TASK on r2SCAN geometries gives α-Ga2O3 (R-3c) with 1.04 at.% of the O sublattice occupied by H (6.5×10^20 cm^-3) (neutral dopants arranged periodically, fixed undoped r2SCAN cell, without spin-orbit interaction) (remark: not checked against measurements) a number of free electrons per dopant of 1. PBE0-D3(BJ)/SMD//B3LYP-D4 gives the breaking of the Y-O bond in a cluster model of Y2O3, Y(OH)F(H2O)-OY(OH)2(H2O), on reaction with HF2⁻ in the aqueous phase (3 additional explicit H₂O, etchant at 1 mol L⁻¹, path starting with binding of the new group at the metal center) (remark: this method missed its lab check; the metal has fewer neighbors than in many solids, so may react far more easily than its film; the metal may hold too few waters; ωB97M-V's barriers on metals are below measured ones; forms with a further bridge, which can be much lower, were left out) a Gibbs energy barrier at 25 °C (largest rise from the reactants or any minimum reached first) of 49.2 kJ/mol and a log10 of the Eyring rate per bond in s⁻¹ (25 °C, 1 mol/L of etchant) of 4.2. harmonic transition-state theory on RPBE//rev-vdW-DF2 predicts that SiCl4(ads) → SiCl3(ads) + Cl(ads) on CoSi2(111) (Si termination, Co precoverage 5.4 nm⁻²) (supercell area of 1.12 nm²) (remark: the program warned about an electronic state; the saddle is mainly another motion than the bond's breaking; may be too fast, as any rise to the separated fragments isn't counted) has a log10 of the reaction probability per collision from the gas (300 °C) of -7.9. PBEsol on HSE06 geometries gives substitutional N on the O site paired with substitutional Mg on the Al site (NO–MgAl) in α-Al2O3 (No. 167) (charge 0, spin 1, about C1 symmetry, nucleus: Al with 5 O at 1.84 to 1.97 Å and 1 N at 1.91 Å, 1.91 Å from the atom with the most spin) (remark: the isotropic part lacks core polarization) an isotropic ²⁷Al hyperfine coupling a of -19.1 MHz and an axial ²⁷Al hyperfine coupling b (A∥ = a + 2b) of 1.19 MHz. ωB97X-D3(BJ) gives gaseous BCpMe2⁺ (doublet, cation of: (cyclopentadienyl)dimethylborane) a shortest B-C distance (center to ligand) of 1.554 Å, a longest B-C distance (center to ligand) of 3.573 Å, a C-B-C angle of 125 degrees, a smallest C-B-Cp angle of 109 degrees and a largest C-B-Cp angle of 122 degrees. r2SCAN+rVV10 gives the enol tautomer of hexafluoroacetylacetone adsorbed on the bare MgO(100) surface (molecularly adsorbed at 0.71 per nm²) (remark: at best metastable, as a reacted form is lower in r2SCAN+rVV10; a bond of the surface opens) a net Bader charge on the adsorbate of -0.51 e and a vacuum level shift on adsorption of 0.98 eV. r2SCAN predicts that Mn occupying Al sites at the coincidence-lattice interface of NiAl(110) against Si-terminated SiC(111) of the 3C polytype (most favorable segregation site, 1 solute per 1.16 nm², supercell with 10:14 surface cells, rotation angle 10.9°, in-plane strains in SiC of 1.4% and -0.6%) (remark: an idealized interface, with no sites tried inside the SiC) has a Voronoi volume of the Mn solute of 13.6 Å³. r2SCAN-D4//ωB97X-D3(BJ) predicts that the gas-phase dissociative ionization e⁻ + Ru(vtms)(CO)4 → Ru(CO)4⁺ + SiMe3(vinyl) + 2 e⁻ (vtms: vinyltrimethylsilane) (remark: not checked against measurements) has a thermochemical threshold energy at 0 K of 9.01 eV. ωB97X-D3(BJ) predicts that the insertion channel of the gas-phase SiCl2 + IrH(CO)4 reaction leading to Ir(SiHCl2)(CO)4 has a Ir-H distance (reacting bond in the first reactant) of 1.62 Å, a Ir-H Mayer bond order (reacting bond in the first reactant) of 0.76 and a Hirshfeld charge on the Ir in the first reactant of -0.02 e. HSE06//r2SCAN+rVV10 predicts that the removal of one surface atom as SiCl4(g) on rearranged form of amorphous SiO2 with OH, after adsorbing 5.5 HCl per nm² (1.45 nm² cell) (remark: not checked against measurements; a rebuilt layer, which a real surface needn't reach; an upper bound; one patch of a glass that a learned potential made) has a removal energy (at the easiest site found, with any ligands taken from the surface) of 1.03 eV. r2SCAN+rVV10 gives the band of the bend of BH bonded to B and Si (mixed with the torsion of BH2 bonded to B; wag of BH2 bonded to B; the lower in wavenumber of 2 such; one mode per cell) at the reacting site after the step Si-H* + B2H6 → Si-B2H5* + H2 on Si(100)-(2×1), with one H on each dimer atom (1.2 nm² cell) (remark: the product may have lower forms) a harmonic wavenumber of 855 cm-1 and a harmonic wavenumber with D in place of H of 631 cm-1. r2SCAN with semicore states gives an In atom (bonded to 5 O at 2.08 to 2.18 Å) in amorphous indium zinc oxide with an atomic In:Zn ratio of 1:2 (quenched sample no. 6, free of defects) (remark: such values missed their lab check, which had only other elements; a learned potential made the glass) a quadrupole coupling C_Q of ¹¹⁵In of 174 MHz.